Task: estimate the PBE result for orthorhombic Ti-Mo compound TiMo (Cmmm, No. 65).
Answer: longest distance from Ti to its first shell of neighbours 3.175 Å

Q: What does PBEsol give for orthorhombic titanium tungsten silicide TiWSi₄ (Amm2, No. 38) (+2% uniaxial strain parallel to [100])?
A: The longest distance from Ti to its first shell of neighbours is 2.686 Å and the mean transverse strain is -0.685 %.

Q: What does r2SCAN give for orthorhombic titanium molybdenum nitride Ti₃Mo₅N₈ (Pmm2, No. 25)?
A: The longest distance from Ti to its first shell of neighbours is 2.204 Å.

Task: estimate the rev-vdW-DF2 result for orthorhombic tungsten titanium molybdenum telluride WTiMo₂Te₈ (Pmm2, No. 25) (+0.75% uniaxial strain parallel to [100]).
Answer: longest distance from Ti to its first shell of neighbours 2.794 Å and mean transverse strain -0.238 %

Task: estimate the PBEsol result for TiIrO4 (Cmmm) (-1% uniaxial strain along [001]).
Answer: longest distance from Ti to its first shell of neighbours 1.974 Å and mean transverse strain 0.347 %

Task: estimate the PBE result for orthorhombic ordered TiSi₀.₅Ge₀.₅ (Pmmm, No. 47) (biaxial ε_∥ = +2%, (001) plane).
Answer: longest distance from Ti to its first shell of neighbours 2.900 Å and strain normal to the (001) plane -2.728 %

Task: estimate the PBEsol result for monoclinic ordered Zr₁.₅Ti₀.₅N (Pm, No. 6) (biaxial ε_∥ = -1.2%, (010) plane).
Answer: longest distance from Ti to its first shell of neighbours 2.103 Å and strain normal to the (010) plane 0.689 %

Task: estimate the r2SCAN+D3(BJ) result for monoclinic ordered Zr₀.₅Ti₀.₅Se₂ (P2/m, No. 10) (biaxial ε_∥ = +0.75%, (100) plane).
Answer: longest distance from Ti to its first shell of neighbours 2.582 Å and strain normal to the (100) plane -0.403 %